hydrogen interstitial close to the amorphous Al2O3/amorphous Si3N4 interface, 2.3 Å inside a-Si3N4 from interface 2, coordinated by 1 N (q = +1) or by 1 Al and 1 Si (q = -1), EF = EV of a-Si3N4, H2 molecule reference
functional: HSE
remark: one site in one model; not checked against measurements
ΔEf, charge state +1: -1.93 eV

a regular Si-Si bond near the interface of SiO2 on Si0.5Ge0.5(001) strained to Si, 1.6 Å into the Si0.5Ge0.5 from interface 1, total charge 0, reaction: Si-Si + NH3 → Si-NH2 + H-Si
functional: HISS
remark: one path at one site in one model; the bonds that change differ from those named; an end point may not be fully relaxed; the start differs between HSE06 and r2SCAN; not checked against measurements
initial-state energy on the reaction path, measured from the bare neutral site and isolated NH3: 0.36 eV

4H-SiC, scandium at the silicon position neighboring a missing silicon atom (Sc_Si–v_Si), kk configuration on Si sites, total magnetic moment 2 μ_B for q = -1 and 3 μ_B for q = -2, metastable configuration for q = -2
functional: DD-r2SCAN
remark: the same atoms are lower as another defect; the spin is unsure; a lower electronic state was found; the pair isn't bound at some charges; such values missed their lab check
vertical optical ionization energy, electron to the conduction band, initial charge state -2: 1.84 eV
Eem^vert (h⁺ capture, initial q = -2): 1.67 eV

rutile GeO2, nickel at the germanium position (Ni_Ge), total magnetization (μB): 0 for q = 0, 1 for q = -1
functional: DD-r2SCAN
remark: such barriers missed their lab check, and real ones can be far lower
Marcus barrier height for electron trapping at the defect with charge 0: 1.58 eV
classical activation energy for hole capture at charge -1, from the CC diagram: 0.04 eV
nonradiative hole capture barrier in the Marcus approximation, charge state -1 before capture: 0.03 eV

bare, distorted (100) surface of cubic TaN, surface Ta atom (bonded to 5 N, and to I of the adsorbate; 0.6 Å below the adsorbate-free surface's top heavy atom; one of 2 alike) beside reacted HI (split into I (on Ta) and H (on Ta)), adsorbate coverage of 0.65 per nm²
functional: RPBE ΔSCF on r2SCAN+rVV10 geometries
remark: its lab check passed, but had no case like this; the thin slab distorts; the surface is metastable, as it has a lower form; the slab is probably too thin, so it may be 0.4 eV off; its calibration, in a metal, may not carry over; other products may be lower
EB(Ta 4f7/2) (EF = 0, calibrated to one experimental line): 23.67 eV

Rh(Ge) Σ11 (113)/[1-10] symmetric tilt grain boundary, fcc Rh host with Ge at the boundary, replacing Rh at the most compressed boundary site, coverage of one solute atom per 0.84 nm²
functional: r²SCAN
remark: this method missed its lab check
energy change on moving the solute from a substitutional site in bulk Rh to the segregation site: 0.00 eV

F adsorbed on clean Ag(100), coverage 24.1 nm⁻², reaction F(g) → F(surface), periodic surface cell, 1.33 nm² in area
functional: r2SCAN+rVV10
remark: this method missed its lab check; a rebuilt layer, which a real surface needn't reach
mean ΔE_rxn from zero up to this coverage: -3.50 eV

non-crystalline In–Ga–Zn oxide with [In]:[Ga]:[Zn] = 2:1:3, O atom (bonded to 2 In, 1 Ga and 2 Zn at 1.97 to 2.58 Å), defect-free quenched configuration #6
functional: r²SCAN
remark: such values missed their lab check; a learned potential made the glass
C_Q (e²qQ/h) of ¹⁷O: 1.75 MHz
asymmetry parameter η of the electric field gradient tensor: 0.57

H2(ads) → 2 H(ads) on Mo(321) covered with 3.6 N(CH3)2 nm⁻², slab area 1.11 × 10⁻¹⁴ cm² per cell
functional: harmonic transition-state theory on optB88-vdW//rev-vdW-DF2
remark: the same calculation in rev-vdW-DF2 missed its lab check on clean surfaces' barriers
log10 of the reverse rate constant in s⁻¹ at 300 °C, per site at unit coverages: 1.9
log10 of the unblocked reaction probability per gas-surface encounter at 300 °C (no blocking by the layer): -0.1

RuTi (Pm-3m), hafnium at the titanium position (Hf_Ti), element-rich limits at μi = μi(pure element) or where a vacancy formation energy reaches zero, other compounds neglected
functional: optB86b-vdW on r2SCAN geometries
remark: not checked against measurements
solution energy of Hf under Ru-rich conditions, relative to bulk Hf: -1.28 eV
solution energy of Hf under Ti-rich conditions, relative to bulk Hf: 0.25 eV

indium zinc oxide (amorphous, 1 In per 2 Zn), Zn atom (bonded to 4 O at 1.94 to 2.02 Å), defect-free quenched configuration #7
functional: HSE06 on r2SCAN geometries
remark: such values missed their lab check; a learned potential made the glass
nuclear quadrupole coupling constant C_Q of ⁶⁷Zn: 24.5 MHz

gas-phase reaction AlMe2(tBu) → AlMe2 + tBu
functional: a collision-limit estimate on PBE0-D3(BJ)
remark: not checked against measurements
log₁₀ of the upper-bound high-pressure-limit rate coefficient in s⁻¹ at 400 °C: -1.4

pristine Al(111) after an uptake of 14.5 O atoms nm⁻², recoil ejection of Al from the surface, out-of-plane outward kick to Al, surface bonds 9 Al-Al and 3 Al-O, 0.72 Å below the highest atom, 0.83 nm² cell, T 0 K
functional: r²SCAN
mean length of its Al-Al bonds to the surface before the kick: 2.84 angstrom
average Al-O bond length to the surface before the kick: 1.78 angstrom
q(Al) of the kicked atom (Bader partitioning, before recoil): 2.00 e
pre-recoil average Bader net charge of the aluminum atoms bonded to it: 1.23 e
pre-recoil average Bader net charge of the oxygen atoms bonded to it: -1.70 e

oxygen interstitial (O_i) in the vicinity of the SiO2–4H-SiC(1-100) interface, 5.5 Å into the 4H-SiC from interface 2, bonded to 1 C + 1 Si at charge 0, bonded to 4 Si at charge -2, Fermi level at the VBM of 4H-SiC, against O2 molecules
functional: HISS
remark: one site in one model; its depth differs with its charge; not checked against measurements
ΔEf, charge state -2: 6.99 eV

sinoite (Si2N2O), chromium interstitial (Cr_i), most stable configuration on the diffusion path
functional: r²SCAN
remark: not checked against measurements
relaxation volume for q = +1, EF at the VBM: -2.4 Å³
relaxation volume at charge +1, Fermi level at the bottom of the conduction band: 8.2 Å³

reaction in which H2O2 in water oxidizes the germanium–silicon bond of the SiGe model cluster GeH2(SiH3)-SiH3, multistep oxidation in 1 M etchant with 2 extra explicit solvent waters
functional: r2SCAN-D4/SMD//B3LYP-D4
remark: this method missed its lab check; ωB97M-V's barriers for Ge and SiGe are far above those from measured etch rates
activation free energy at 25 °C (largest rise from the reactants or any earlier minimum): 105.0 kJ mol⁻¹
base-10 logarithm of the per-bond Eyring rate in s⁻¹ at 25 °C and an etchant concentration of 1 mol L⁻¹: -5.6

HF2⁻/NH4⁺-driven aqueous cleavage of the Si-O bond in the SiO_xN_y model cluster Si(NH2)(OH)2-OSiH3, associative route in 1 M pre-associated etchant with 3 extra explicit solvent waters
functional: ωB97M-V/SMD//B3LYP-D4
remark: this method missed its lab check; probably overstates the barrier, as another protonated group would leave first; a lower path may exist
gas-phase electronic component of the free-energy barrier at 25 °C: 74.4 kJ mol⁻¹
continuum solvation term of the activation Gibbs energy ΔG‡ at 25 °C: -9.2 kJ mol⁻¹
zero-point energy contribution to the Gibbs free energy of activation at 25 °C: -9.1 kJ mol⁻¹
ΔH_therm contribution to ΔG‡(25 °C): 0.5 kJ mol⁻¹
ΔG‡ − ΔH‡ at 25 °C (entropic term, −TΔS‡): 0.9 kJ mol⁻¹

indium gallium oxide (amorphous, 1 In per 5 Ga), O atom (neighbours Ga at 1.82 Å (which has 4 O), Ga at 1.86 Å (4 O), In at 2.23 Å (6 O)), non-defective cell, melt-quench realization 3, spectrum broadened by 1 eV, photon energies calibrated using the experimental ZnO peak
functional: LAK with a full core hole on r2SCAN geometries
remark: such values missed their lab check; a learned potential made the glass
O K-edge XANES onset energy at σ = 0.25 Mb: 532.70 eV
E_centroid (O K-edge XAS, 528–548 eV): 538.53 eV
photon energy of the 1st of 2 absorption maxima at the oxygen K edge: 534.7 eV
absorption peak position E_peak at the O K edge (peak 2 of 2): 537.8 eV

tetragonal (P42/nmc) phase of Hf0.5Zr0.5O2 doped with Lu on 6.25% of cation sites, with 1.56% of the O sites vacant for charge compensation, in-plane lattice fixed to the polar phase's (111) plane at 0% biaxial strain, most stable orientation of this phase, one Hf15Zr15Lu2O63 special quasirandom structure
functional: GGA-PBEsol
remark: the same calculation in r2SCAN+rVV10 missed its lab check
total energy relative to the ferroelectric orthorhombic (Pca2_1) film: 25.2 meV per formula unit

cluster of 2 Nb atoms on the bare RuO2(110) surface, lowest-energy motif found, surface reactions not excluded
functional: GGA-PBEsol
remark: the same calculation in r2SCAN+rVV10 missed its lab check; it reacts with the surface, and a lower structure may well be missing; the program warned about an electronic state; the slab's magnetism may be an artefact
Eb/n relative to isolated gas-phase atoms (positive = bound): 10.35 eV

gas-phase abstraction from GeH4 by CF3 to form GeH3 and CHF3
functional: transition-state theory with Eckart tunneling on CCSD(T)//ωB97X-D3(BJ)
remark: this method's rates of abstraction were about tenfold off measurements; its basis overbinds saddles with such heavy atoms, so the barrier is probably too low
common logarithm of the high-pressure limiting rate coefficient in cm³ molecule⁻¹ s⁻¹ at 100 °C: -14.7
common logarithm of the high-pressure limiting rate coefficient in cm³ molecule⁻¹ s⁻¹ at 200 °C: -14.1
common logarithm of the high-pressure limiting rate coefficient in cm³ molecule⁻¹ s⁻¹ at 300 °C: -13.7
common logarithm of the high-pressure limiting rate coefficient in cm³ molecule⁻¹ s⁻¹ at 400 °C: -13.5

amorphous Al2O3 bearing 7.2 OH groups per square nanometer, C atom (bonded to 3 H and C; one of 3 alike) of intact adsorbed tBuNH2, adsorbate coverage of 0.90 per nm²
functional: PBEsol ΔSCF on r2SCAN+rVV10 geometries
remark: not checked against measurements; one small patch, and a learned potential made the glass; the surface is metastable, as it has a lower form
core-level C 1s binding-energy shift (relative to C bonded to 3 H and C in gaseous tBuNH2): 0.14 eV

non-crystalline In–Ga–Zn oxide with [In]:[Ga]:[Zn] = 1:4:1, Ga atom (with a share of the trapped electrons; neighbours O at 1.79, 1.99 and 2.15 Å; nearest metal In at 2.63 Å; 1.9 Å from the defect) at an O vacancy holding one H (charge -1; as H on metal; the missing O was bonded to 1 In and 2 Ga; nearest metals In at 1.7 Å, Ga at 1.9 Å, Ga at 1.9 Å, Ga at 3.2 Å and Ga at 3.6 Å)
functional: r2SCAN ΔSCF
remark: not checked against measurements; a learned potential made the glass; metals trap two of the electrons, and in HSE06 such forms are almost never as stable as charge +1; without the cell's charged background, about 0.2 eV higher per unit of positive charge
Ga 2p binding energy relative to the average for gallium in the defect-free film: -0.56 eV

cleavage of the Si–As bond between SiH2(OH) and AsH2 by NH2O⁻ (aq), cluster model of arsenic-doped Si, extra explicit waters: 3, etchant: 1 M, mechanism: associative
functional: PBE0-D3(BJ)/SMD//B3LYP-D4
remark: this method missed its lab check; in ωB97M-V/SMD it lies below a neighboring minimum, so is no barrier from that side
Gibbs free energy change ΔG on going from the separated reactants to the second TS (Si–As scission) at 25 °C: -3.4 kJ mol⁻¹